Calculations on the gallium–vacancy complex (GaAl–VO) in alpha-aluminium oxide (charge -1, spin 1/2, about C1 symmetry, nucleus: Ga with 3 O at 1.99 to 2.21 Å, part of the defect and with the most spin) with HSE06 (remark: the isotropic part lacks core polarization) yield a ⁶⁹Ga A-tensor eigenvalue of least magnitude of 496 MHz, a gallium-69 hyperfine parameter along the principal axis of second-strongest coupling of 517 MHz and a largest-magnitude principal value of the ⁶⁹Ga hyperfine tensor of 848 MHz.

Calculations on vanadium (V, which isn't a vacancy) on Ga's site in InGaZnO4 in P2/m (Ga and Zn ordered in rows, charge 0, spin 1, about Cs symmetry, nucleus: Ga with 5 O at 1.87 to 2.17 Å, 3.32 Å from the atom with the most spin, mean of 2 alike) with HSE06 (remark: the isotropic part lacks core polarization) yield a ⁶⁹Ga A-tensor eigenvalue of least magnitude of 6.17 MHz, a gallium-69 hyperfine parameter along the principal axis of second-strongest coupling of 6.70 MHz and a largest-magnitude principal value of the ⁶⁹Ga hyperfine tensor of 8.26 MHz.

Calculations on the zinc–vacancy complex (ZnGa–VP) in zinc-blende gallium(III) phosphide (charge +1, spin 1/2, about C3v symmetry, nucleus: Ga with 4 P at 2.36 to 2.39 Å, 3.68 Å from the atom with the most spin, mean of 6 alike) with HSE06 (remark: this charge is never the stable one; the isotropic part lacks core polarization) yield a ⁶⁹Ga A-tensor eigenvalue of least magnitude of 29.2 MHz, a gallium-69 hyperfine parameter along the principal axis of second-strongest coupling of 29.8 MHz and a largest-magnitude principal value of the ⁶⁹Ga hyperfine tensor of 34.7 MHz.

With HSE06, we obtain for the iron–lithium complex (Fe(Ga)–Liᵢ) in wurtzite gallium(III) nitride (charge +1, spin 5/2, about Cs symmetry, nucleus: Ga with 4 N at 1.94 to 1.95 Å, 3.19 Å from the atom with the most spin, mean of 2 alike, the lower in isotropic coupling's size of 2 such) (remark: the isotropic part lacks core polarization) a ⁶⁹Ga A-tensor eigenvalue of least magnitude of 4.65 MHz, a gallium-69 hyperfine parameter along the principal axis of second-strongest coupling of 5.39 MHz and a largest-magnitude principal value of the ⁶⁹Ga hyperfine tensor of 8.08 MHz.

Calculations on iridium incorporated on the gallium sublattice (IrGa) in monoclinic gallia (charge +2, spin 1, on the Ga site with 6 O at a mean 2.00 Å, about Cs symmetry, nucleus: Ga with 4 O at 1.82 to 1.90 Å, 3.41 Å from the atom with the most spin, mean of 2 alike) with HSE06 (remark: the isotropic part lacks core polarization) yield a ⁶⁹Ga A-tensor eigenvalue of least magnitude of -6.10 MHz, a gallium-69 hyperfine parameter along the principal axis of second-strongest coupling of -8.44 MHz and a largest-magnitude principal value of the ⁶⁹Ga hyperfine tensor of -8.84 MHz.

Calculations on Ga on Hf's site next to La on Hf's site in HfZrO4 in Pc (polar orthorhombic phase, Hf and Zr in alternate (001) planes, charge -1, spin 1/2, about C1 symmetry, nucleus: Ga with 4 O at 1.88 to 1.93 Å, part of the defect, 2.81 Å from the atom with the most spin) with HSE06 (remark: this charge is never the stable one; the isotropic part lacks core polarization) yield a ⁶⁹Ga A-tensor eigenvalue of least magnitude of -38.8 MHz, a gallium-69 hyperfine parameter along the principal axis of second-strongest coupling of -39.2 MHz and a largest-magnitude principal value of the ⁶⁹Ga hyperfine tensor of -41.2 MHz.